DFT results

Crystal	System	Functional	Remark	Result
amorphous InGaZnO4	O atom (bonded to 1 In, 1 Ga and 1 Zn; 3.90 Å from the defect) at an O vacancy holding one H (charge +1; as H on metal; the missing O was bonded to 3 In; nearest metals In at 2.0 Å, In at 2.1 Å, In at 2.3 Å, Zn at 3.1 Å and In at 3.1 Å)	LAK on r²SCAN geometries	such values missed their lab check; a learned potential made the glass	¹⁷O quadrupolar coupling constant C_Q 3.97 MHz
amorphous In-Ga-Zn oxide (In:Ga:Zn = 3:1:1)	O atom (bonded to 2 In, 1 Ga and 1 Zn; 3.28 Å from the defect) at interstitial H (charge +1; as a hydroxyl; nearest metals In at 2.6 Å, In at 2.7 Å, In at 2.8 Å, Ga at 2.8 Å and In at 3.0 Å)	LAK on r²SCAN geometries	such values missed their lab check; a learned potential made the glass	¹⁷O quadrupolar coupling constant C_Q 1.81 MHz
In-Ga-O in the amorphous phase (In:Ga at. ratio 1:1)	O atom (neighbours Ga at 1.90 Å (which has 5 O), In at 2.10 Å (6 O), In at 2.13 Å (5 O), Ga at 2.24 Å (5 O); 3.43 Å from the defect) at an O vacancy holding one H (charge +1; as H on metal; the missing O was bonded to 1 In and 2 Ga; nearest metals Ga at 1.8 Å, In at 2.0 Å, Ga at 2.7 Å, Ga at 3.0 Å and In at 3.2 Å)	LAK on r²SCAN geometries	such values missed their lab check; a learned potential made the glass	¹⁷O quadrupolar coupling constant C_Q 2.50 MHz; asymmetry η_Q of the quadrupole coupling tensor 0.73
In-Zn-O in the amorphous phase (In:Zn at. ratio 1:1)	O atom (bonded to 2 In and 2 Zn; 2.61 Å from the defect) at an O vacancy (charge +2; the missing O was bonded to 1 In and 3 Zn; nearest metals Zn at 2.3 Å, Zn at 2.3 Å, Zn at 2.5 Å, In at 2.5 Å and Zn at 3.0 Å)	LAK on r²SCAN geometries	such values missed their lab check; a learned potential made the glass	¹⁷O quadrupolar coupling constant C_Q 3.00 MHz
amorphous InGaZnO_x (In/Ga/Zn molar ratio 2/3/1)	O atom (bonded to 1 In, 2 Ga and 1 Zn at 1.87 to 2.09 Å), defect-free, melt-quenched sample 2	HSE06 on r²SCAN geometries	such values missed their lab check; a learned potential made the glass	¹⁷O quadrupolar coupling constant C_Q 2.19 MHz
amorphous In-Ga-Zn oxide (In:Ga:Zn = 3:1:2)	O atom (bonded to 2 In and 1 Ga; 3.10 Å from the defect) at an O vacancy (charge 0; the missing O was bonded to 2 In and 1 Ga; nearest metals Ga at 1.5 Å, In at 1.8 Å, In at 2.5 Å, Ga at 3.4 Å and Zn at 3.5 Å)	HSE06 on r²SCAN geometries	such values missed their lab check; a learned potential made the glass	¹⁷O quadrupolar coupling constant C_Q 5.27 MHz
In-Ga-O in the amorphous phase (In:Ga at. ratio 3:1)	O atom (bonded to 3 In and 1 Ga at 1.86 to 2.25 Å), defect-free, melt-quenched sample 4	LAK on r²SCAN geometries	such values missed their lab check; a learned potential made the glass	¹⁷O quadrupolar coupling constant C_Q 2.74 MHz
Ga-Zn-O in the amorphous phase (Ga:Zn at. ratio 1:5)	O atom (bonded to 4 Zn; 2.79 Å from the defect) at an O vacancy holding two H (charge 0; as two H on metals; the missing O was bonded to 4 Zn; nearest metals Zn at 1.7 Å, Zn at 1.8 Å, Zn at 2.8 Å, Zn at 2.9 Å and Zn at 3.7 Å)	DFT-r2SCAN	such values missed their lab check; a learned potential made the glass	¹⁷O quadrupolar coupling constant C_Q 2.28 MHz; asymmetry η_Q of the quadrupole coupling tensor 0.59